First-principles data

rev-vdW-DF2 gives Ba₂AuO₂I (112̄0) (R3̄m) (8.7-Å-thick slab) an ionization potential (IP) of 4.00 eV.
DFT-LDA gives neutral V_Al in Zr₅Al₂Sb (Fmmm) (supercell size: 32 atoms, reference: pure elements) (remark: doubtful: it includes the strain energy of another functional's geometry) an E_f of 2.76 eV.
r2SCAN+SOC gives Lu_Y in Y₂GaTe (R3̄m) (1 out of 14) an average DOS within approximately ±0.4 eV of the Fermi level of 0.432 states/eV per atom.
optB88-vdW gives neutral V_Zr (next to 1 Hf, 12 Zn and 3 Zr) in HfZr₃Zn₈ (P3m1) (cell size N_atoms = 36) an average DOS within approximately ±0.4 eV of the Fermi level of 0.860 states/eV per atom.
WC gives neutral V_O (next to 2 Hf and 1 Nb) in HfNbO₄ (P4̄2₁m) (cell size N_atoms = 24) an average DOS within approximately ±0.4 eV of the Fermi level of 0.416 states/eV per atom.
PET-OMat-S+D3(BJ) (machine-learned potential) gives Sb₂STe₂ (P2/m) an atomic volume of 29.0 A^3/atom.
r2SCAN meta-GGA gives Pb₃Sn₂S₄Se (100) (I4mm) (6.2-Å-thick slab) (remark: doubtful: the cells may differ in a second way, such as a distortion that only some of them made, so their differences needn't come from the stated change) a CBM depth below vacuum of 3.86 eV.
r2SCAN meta-GGA gives RhPd₂ (I4/mmm) a lattice parameter along the a axis of 2.736 Å and a lattice parameter c of 11.78 Å.
rMS-RPBEl gives MgZrAg (P4/nmm) (remark: doubtful: it includes the strain energy of another functional's geometry) a ΔEf of -0.18 eV/atom.
HSE06 hybrid DFT predicts that OsSbS (P2₁/c) has a theoretical density of 10.40 g/cm³, an avg. NN distance rNN of 2.406 Å, a lattice parameter along the a axis of 6.192 Å, a cell parameter along the b axis of 6.134 Å, a lattice parameter c of 6.209 Å and a β (conventional cell) of 111.4 °. As measured, it has a density of 10.35 g/cm³ (arsenopyrite type, 298 K, X-ray density).
vdW-DF2 gives RhCu8 (I4/mmm) an average DOS within approximately ±0.2 eV of the Fermi level of 0.406 states/eV per atom.
HSEsol gives Na₂CdSiSe₄ (100) (I4̄) (16.7-Å-thick slab) a CBM depth below vacuum of 3.46 eV.
vdW-DF2 gives Hg_Li in LiNbO3-type LiUO₃ (1 out of 8) a net magnetic moment of the simulation cell (spin only) of 7 Bohr magnetons and a largest single-site spin moment (m_max) of 1.028 Bohr magnetons.
GGA-PBEsol gives In₃Al₂N₄As (Cm) an atomic volume of 15.6 A^3/atom.
r2SCAN+SOC predicts that La₃NTeSe (P2₁/m) (remark: doubtful: it includes the strain energy of another functional's geometry) has a ΔEf of -1.85 eV/atom.
r2SCAN meta-GGA predicts that Ni substituting for Fe in ZrFeZn4 (F-43m) (1 in 4) has a substitution energy E_sub of -0.13 eV.
GGA-PBEsol gives neutral As_In (site 7 of 7) in In₇GaAsSb₇ (Cm) (cell size N_atoms = 48) an avg. 1NN radial relaxation around the defect (+ outward, − inward) of -0.028 Å and a largest host-atom relaxation distance of 0.037 Å.
GGA-PBEsol gives B20 iron germanide a total magnetic moment per atom of 0.51 Bohr magnetons per atom. In the lab, it shows a saturation moment per atom of 0.5 μB (B20, bulk, field-saturated helimagnet).
PET-OMat-S (machine-learned potential) predicts that InGa₃P₃As (Pm) has an atomic volume of 22.9 A^3/atom.
r2SCAN meta-GGA predicts that Si substituting for Al in Sr2Al3Sn (R-3m) (1 in 12) has a lattice parameter along the a axis of 5.780 Å, a lattice parameter c of 15.24 Å, a ⟨dNN⟩ (dopant site, 6-fold coordination) of 2.970 Å and a change in average atomic volume of -0.679 %.
SOGGA gives a neutral B interstitial in Hf2Ta3VC6 (C2/m) (36-atom cell, from the pure elements) (remark: doubtful: it includes the strain energy of another functional's geometry) an E_f of 1.86 eV.
r2SCAN meta-GGA gives BaMn₂Ge₂ (100) (I4/mmm) (4.0-Å-thick slab) (remark: doubtful: it includes the strain energy of another functional's geometry) a specific surface energy of 1.00 J/m2.
GGA-PBEsol predicts that Pd₁₂SnBiAs₂ (P2/m) has a theoretical density of 11.67 g/cm³, an avg. NN distance rNN of 2.616 Å, a lattice parameter along the a axis of 7.669 Å, a cell parameter along the b axis of 4.469 Å, a lattice parameter c of 7.728 Å and a β (conventional cell) of 109.5 °.
r2SCAN meta-GGA gives CrIr₂Zn (110) (P4/mmm) (9.6-Å-thick slab) an electron work function of 4.99 eV.